vdW-DF2 gives a neutral Pb-on-In antisite defect in a sheet of F4 In2 Pb1 (supercell size: 28 atoms) (remark: doubtful) a net spin moment of the cell of 0.333 μB and a largest spin moment on one atom of 0.065 μB.
PBEsol predicts that tetragonal Al2 Co1 Fe1 (P4/mmm) has a density of states within about 0.4 eV of the Fermi level of 0.774 states/eV per atom, a spin polarisation near the Fermi level of -34.56 % and a largest spin moment on one atom of 0.524 μB.
r2SCAN predicts that a neutral Sc vacancy in Sc2C3N6 (C2/m) (33-atom cell, from the pure elements) has a formation energy of 10.56 eV.
r2SCAN predicts that Cd substituting for In (site 2 of 4) in HgIn4P4S (R3m) (1 in 16) has a lattice constant a of 4.167 Å, a lattice constant c of 51.44 Å, a mean distance from the doped site to its 4 nearest neighbours of 2.554 Å and a change in volume per atom of -0.102 %.
LDA gives orthorhombic Lu1 Ni1 (Pnma) a theoretical band gap of 0.00 eV.
r2SCAN+SOC predicts that a neutral missing Hf atom (site 2 of 2) in monoclinic Al1 Ga2 Hf3 Ni1 Rh2 (Cm) (supercell size: 27 atoms) has a density of states within about 0.4 eV of the Fermi level of 0.548 states/eV per atom.
PBEsol gives triclinic Al5 Ti1 Zn2 (P-1) a theoretical band gap of 0.00 eV.
PBEsol predicts that a monoclinic Co2 Ni2 Ru3(010) slab (Cm) (film 5.1 angstroms in thickness) has a net magnetic moment of 0.50 μB/atom.
r2SCAN gives Cd substituting for Au (4-fold site) in Ca2PdAu3Ga4 (C222) (1 in 9) a density of states within about 0.4 eV of the Fermi level of 0.396 states/eV per atom.
HSE06 gives CsCl-type iron monosilicide a density of states within about 0.4 eV of the Fermi level of 0.069 states/eV per atom.
HISS gives an orthorhombic Ag2 Ba1 Ge1 S4(100) slab (I222) (film 10.0 angstroms in thickness) (remark: doubtful: it includes the strain energy of another functional's geometry) a surface energy of 0.35 J/m2.
optPBE-vdW gives a hexagonal Fe1 Ga1 Ir1(10-10) slab (P-62m) (film 16.4 angstroms in thickness) (remark: doubtful: it includes the strain energy of another functional's geometry) a surface energy of 1.82 J/m2.